DFT results

When SiMe4 adsorbed on Si(100)-(2×1), with one OH and one H on each dimer, and every OH on the same side of the row (undissociated, 0.85 molecules/nm²) is calculated with rev-vdW-DF2//r2SCAN+rVV10 (remark: not checked against measurements), the adsorption energy (negative if bound) is -0.36 eV.
We ran harmonic transition-state theory on rev-vdW-DF2 on dissociation of adsorbed N(CH$_{3}$)$_{3}$ into CH$_{3}$N(CH$_{2}$)CH$_{3}$* and H* on Al-terminated Al$_{3}$Ta(110) (remark: this method missed its lab check on barriers; a lower minimum than the products' lies just after the saddle) and found that its log10 of the backward rate constant in s⁻¹ (300 °C, per site at unit coverages) is 2.9.
We ran rev-vdW-DF2 on C2H2 adsorbed on Rh(111) precovered with 4.0 CH3C per nm² (1.01 nm² cell) and found that its shortest bond from adsorbate C to surface Rh is 2.00 Å, its C-H bond length within the adsorbate is 1.10 Å and its C-C bond length within the adsorbate is 1.39 Å.
When the F-decorated Σ9 (114)[1$\bar{1}$0] symmetric tilt grain boundary in bcc Mo (interstitial site, solute coverage 4.75 atoms/nm²) is calculated with PBEsol + Landauer transport (remark: the same calculation in r2SCAN missed its lab check on pure metals' clean boundaries), the specific resistance added to the clean boundary's is 0.326 fΩ m², the specific resistance is 1.17 fΩ m², the mean electron reflection probability is 59.7 % and the Landauer conductance per area is 0.5113 ×10¹⁵ S/m².
When initially bare Si0.5Ge0.5(100), with buckled dimers (p(2×2)), after adsorbing 16.3 F per nm² (1.23 nm² cell) is calculated with HSE06//r2SCAN+rVV10 (remark: a rebuilt layer, which a real surface needn't reach; one random arrangement of the alloy; r2SCAN+rVV10 missed its lab check on level shifts), the shift of the vacuum level from the unmodified surface (against the potential deep in the slab) is 1.33 eV.
We ran r²SCAN on an O atom (bonded to 3 In and 1 Zn; 3.26 Å from the defect) at an O vacancy (charge 0; the missing O was bonded to 2 Ga and 3 Zn; nearest metals Zn at 1.7 Å, Ga at 1.7 Å, Ga at 2.3 Å, Zn at 2.4 Å and Zn at 2.5 Å) in low-density a-InGaZnO$_{4}$ model with ρ = 5.53 g·cm⁻³ (remark: such values missed their lab check; a learned potential made the glass; the sign means little, as η is near 1) and found that its quadrupole coupling C_Q of ¹⁷O is 0.88 MHz and its field-gradient asymmetry η is 0.99.
We ran r²SCAN on the intrinsic-type stacking fault on the (111) plane of C (carbon) [Fd$\bar{3}$m] (p-type, carrier concentration 2×10²⁰ cm⁻³) and found that its expansion normal to the fault is 0.057 Å.
When the aqueous cleavage of the Hf-O bond of Hf(OH)3-OTi(OH)3 (a cluster model of doped or mixed HfO2) by HF2⁻ (3 additional explicit water molecules, 1 M etchant, pathway in which the metal first binds the incoming group) is calculated with ωB97M-V/C-PCM//B3LYP-D4 (remark: this method missed its lab check; another path, with a much lower barrier, may be taken instead; the metal has fewer neighbors than in many solids, so may react far more easily than its film; the metal may hold too few waters; ωB97M-V's barriers on metals are below measured ones; forms with a further bridge, which can be much lower, were left out), the Gibbs energy barrier at 25 °C (largest rise from the reactants or any minimum reached first) is 83.3 kJ/mol and the log10 of the Eyring rate per bond in s⁻¹ (25 °C, 1 mol/L of etchant) is -1.8.
When the etch step (*O)3Sn(OH) + HCl(g) → (*O)3SnCl + H2O(g) (HCl replacing OH; Sn in place of the reacting Si atom) on hydroxylated α-cristobalite SiO$_{2}$(101) (4.9 OH/nm², single silanols) (1.63 nm² supercell) is calculated with HSE06-D3(BJ)//r2SCAN+rVV10 (remark: r2SCAN+rVV10 missed its lab check on barriers; a higher saddle may lie on the way; the saddle covers only a later part of the step), the activation barrier (from the start of the path) is 0.19 eV, the transition-state energy (relative to the separated reactants) is -0.96 eV and the overall barrier (largest rise from any state to a later one, desorption included) is 0.59 eV.
We ran ωB97X-D3(BJ) on the product complex of the gas-phase protolysis RuCp2 + HCOOH → Ru(HCOO)Cp + CpH (singlet) and found that its H-C distance (bond that the reaction forms) is 1.10 Å and its H-C Mayer bond order (bond that the reaction forms) is 0.93.
When an added F atom (bonded to 2 Hf at 2.02 to 2.10 Å with an angle of 108°; 2.6 Å into the monoclinic HfO2(010) from the electrode's outer plane) at interstitial F (2.6 Å into the monoclinic HfO2(010) from the electrode's outer plane) in a stack of monoclinic HfO$_{2}$(010) slab contacted on both sides by TiN(001), with a surplus of 3.7 O atoms nm⁻² is calculated with r²SCAN (remark: one small model of the interface; includes a wider rearrangement of the stack), the Bader charge of F (ground state) is -0.77 e and the gain of electrons on the atom with a core hole (in the bands within about 1 eV of the Fermi level) is 0.00.
We ran DD-PBE0 on HSE06 geometries on Mn on Ga's site in wurtzite GaN [P63mc] (charge +2, spin 1, about C3v symmetry, nucleus: Ga with 4 N at 1.94 to 1.97 Å, 6.08 Å from the atom with the most spin, mean of 6 alike) (remark: the isotropic part lacks core polarization) and found that its isotropic ⁶⁹Ga hyperfine coupling a is 1.15 MHz and its axial ⁶⁹Ga hyperfine coupling b (A∥ = a + 2b) is 0.07 MHz.